compound & space group & system & functional & remark & result \\
\hline
hafnium titanium tantalum germanide HfTiTa2Ge2 & I4mm & (100) surface plane, 3.8 Å film & r2SCAN+SOC & - & N(E) within ~0.2 eV of E_F 1.218 states/eV per atom \\
niobium trisulfide-I & P-1 & Bi_Nb defect (site 1 of 2), 1 in 8 & r2SCAN meta-GGA & doubtful: it includes the strain energy of another functional's geometry & ΔE_sub 3.56 eV \\
intermetallic MgZrPd2 & - & thin film exposing the (110) face, about 9 Å thick, with Sn for the outermost Mg & DFT-LDA & doubtful & N(E) within ~0.2 eV of E_F 0.701 states/eV per atom \\
Au2Cu3InSn6 & R-3 & (11-20) surface, 3.7 Å film & r2SCAN meta-GGA & doubtful & N(E) within ~0.2 eV of E_F 0.328 states/eV per atom \\
tin platinum selenide SnPt4Se10 & P-3m1 & - & OFR2 & doubtful: it includes the strain energy of another functional's geometry & heat of formation -0.43 eV per atom \\
intermetallic IrFe8 & I4/mmm & - & DFT (PBEsol) & doubtful & atomic volume 10.7 Å3/atom \\
intermetallic Rh2Cd5 & Pbam & - & DFT-LDA & - & N(E) within ~0.4 eV of E_F 0.409 states/eV per atom \\
CrRuIr6 & P4/mmm & Ni substituting for Ru, 1 in 4 & DFT (PBEsol) & doubtful & N(E) within ~0.4 eV of E_F 0.937 states/eV per atom; DOS spin polarization near E_F 1.97 %; net spin magnetisation per cell 0.697 Bohr magnetons; maximum site-projected spin moment 1.141 Bohr magnetons \\
TlSe-type In0.5Ga0.5Te & - & S_Te defect, 6.25% S & HSE06 hybrid DFT & - & calculated width of the largest electronic gap close to E_F 0.210 eV; calculated highest occupied to lowest unoccupied eigenvalue gap 0.210 eV \\
MgW4Ir5 & P4/mmm & (110) surface, 5.9 Å film & r2SCAN meta-GGA & - & mean nearest-neighbour distance 2.644 Å; height difference between the highest and lowest nuclei in the film 4.655 Å; minimum distance between any two atoms 2.527 Å \\
(100)-oriented intermetallic Ca2Pd2Bi surface & C2/c & 14.6 Å film & r2SCAN+SOC & doubtful: it includes the strain energy of another functional's geometry & surface energy 0.81 J m-2 \\
Nb3Ir & Pm-3n & Zn substituting for Ir, 1 in 8 & r2SCAN meta-GGA & - & ΔE_sub 1.91 eV \\